Zn3SSeTe(1 0 0) surface (Imm2), 10.1 Å slab
functional: HSEsol
remark: doubtful: it includes the strain energy of another functional's geometry
surface energy: 0.38 J/m²

9R Li(0001) surface, 7.4 Å slab
functional: HSE06 hybrid DFT
remark: doubtful: it includes the strain energy of another functional's geometry
surface energy: 0.50 J/m²

NaLiSeO4(1 0 0) surface (I-4), 13.2 Å slab
functional: SevenNet-0 (machine-learned potential)
surface energy: 0.33 J/m²

HoVO4(1 1 0) surface (I4_1/amd), 7.5 Å slab
functional: r2SCAN meta-GGA
remark: doubtful: the reference from which the result counts may be unsound
surface energy: 0.26 J/m²

PdCu2Sn2 (P-6m2), (11-20) surface, 6.6 Å film
functional: r2SCAN meta-GGA
surface energy: 0.76 J/m²

NbRu2RhAl2(1 1 0) surface (P4mm), 8.6 Å slab
functional: HSE06 hybrid DFT
remark: doubtful: it includes the strain energy of another functional's geometry
surface energy: 2.28 J/m²

NaMnCl3 (R-3), (0001) surface, 12.3 Å film
functional: r2SCAN+rVV10
surface energy: 0.20 J/m²

BaH4O2Br2 (C2/c), (001) surface, 3.8 Å film
functional: HSE12s
remark: doubtful: it includes the strain energy of another functional's geometry
surface energy: 0.17 J/m²

Ti2CO(1 1 0) surface (I4_1/amd), 6.0 Å slab
functional: vdW-DF2
remark: doubtful: it includes the strain energy of another functional's geometry
surface energy: 2.53 J/m²

FeNi5(0 1 0) surface (Cmmm), 20.8 Å slab
functional: r2SCAN meta-GGA
remark: doubtful: it includes the strain energy of another functional's geometry
surface energy: 2.49 J/m²

Ti2Al(10-10) surface (P-62m), 13.0 Å slab
functional: r2SCAN meta-GGA
surface energy: 1.88 J/m²

RhAg2Zn5(1 0 0) surface (I4/mmm), 5.9 Å slab
functional: DFT (PBEsol)
surface energy: 1.33 J/m²

Sr2Ag (C2/m), (001) surface, 7.5 Å film
functional: BEEF-vdW
remark: doubtful: it includes the strain energy of another functional's geometry
surface energy: 0.47 J/m²

SrCa2Pd2 (P4/mbm), (100) surface, 3.9 Å film
functional: HSE06 hybrid DFT
remark: doubtful: it includes the strain energy of another functional's geometry
surface energy: 0.60 J/m²

Ta4W2Mo3(10-10) surface (P-3m1), 11.7 Å slab
functional: DFT (PBEsol)
surface energy: 3.47 J/m²

HgAsP (P3m1), (11-20) surface, 5.2 Å film
functional: DFT (PBEsol)
surface energy: 0.41 J/m²

Sc5Ir4In (P4/mmm), (110) surface, 8.8 Å film
functional: vdW-DF-cx
remark: doubtful: it includes the strain energy of another functional's geometry
surface energy: 2.09 J/m²

NbNi2Zn3(1 1 0) surface (P4/mmm), 8.1 Å slab
functional: DFT (PBEsol)
surface energy: 1.90 J/m²

La8Al2Ge(0 0 1) surface (C2/m), 13.4 Å slab
functional: DFT-LDA
remark: doubtful: it includes the strain energy of another functional's geometry
surface energy: 1.00 J/m²

Fe6SiGe2(10-10) surface (P-62m), 5.6 Å slab
functional: SevenNet-0 (machine-learned potential)
surface energy: 1.64 J/m²

ScAuZnAl (F-43m), (110) surface, 9.1 Å film
functional: optB88-vdW
remark: doubtful: it includes the strain energy of another functional's geometry
surface energy: 1.13 J/m²

RhNi2Te6(10-10) surface (P-31m), 17.5 Å slab
functional: DFT-LDA
remark: doubtful: it includes the strain energy of another functional's geometry
surface energy: 0.76 J/m²

ordered FrBr0.4I0.6(1 1 0) surface (C2/m), 5.1 Å slab
functional: PET-MAD-S 1.6+D3(BJ) (machine-learned potential)
surface energy: 0.19 J/m²

AuIn2Sn2Sb (R-3m), (11-20) surface, 5.4 Å film
functional: DFT (PBEsol)
surface energy: 0.39 J/m²